Crystal & Symmetry & Case & Theory & Remark & Surface energy σ [J m⁻²] \\
\hline
triclinic IrRu$_5$Nb$_4$(100) surface & P$\bar{1}$ & 8.9 Å film & r2SCAN-L & doubtful: it includes the strain energy of another functional's geometry & 2.31 \\
PdNiTe & Pnma & (010) surface, 7.5 Å film & PET-OMat-S (machine-learned potential) & - & 0.73 \\